PBEsol on r2SCAN geometries run on excess Co atom in non-crystalline GeS2, q = +1, midgap Fermi level, mean over the most stable site in each supercell (remark: not checked against measurements; a learned potential made the glass; the guest binds to a flaw of the glass in some cells; charge or spin leaves the guest in some cells) finished: solution energy with respect to elemental bulk Co = 0.75 eV, solution energy with a gas-phase Co atom as reference = -5.07 eV
LC-ωPBE-D3(BJ)/SMD//B3LYP-D4 run on splitting of the silicon model compound SiH(SiH3)2-SiH3 at the Si-Si bond by the F⁻ anion in water, microsolvated by 6 additional H2O, c(etchant) = 1 mol/L, direct path without an adduct (remark: this method missed its lab check) finished: largest free energy barrier at 25 °C measured from the reactants or any preceding minimum = 133.3 kJ mol⁻¹, log10 of the per-bond transition state theory rate in s⁻¹ at 25 °C in 1 M etchant = -10.6